DFT results

compound & symmetry & case & functional & energy of cleavage [J m⁻²] \\
\hline
beta-MgCl2 & P-3m1 & sheet, 2 layers & PBE+D3(BJ) & 0.21 \\